Calculated properties

Crystal, Symmetry, Method, Result
In₃Au₂AgCa₃, P6̄2m, DFT-r2SCAN, shear modulus 23.4 GPa; Young's modulus 62.0 GPa; Poisson ratio 0.33; density 7.47 g/cm³; hydrostatic bulk modulus 58.2 GPa; universal anisotropy index 1.3
TaScPtO₆, P4₂nm, DFT-r2SCAN, field gradient Vzz (Sc) 2.39 ×10²¹ V/m²; field gradient's asymmetry (Sc) 0.02; quadrupole coupling size (Sc) 12.7 MHz; highest NQR line (Sc) 2.72 MHz; field gradient Vzz (Ta) -12.6 ×10²¹ V/m²; field gradient's asymmetry (Ta) 0.99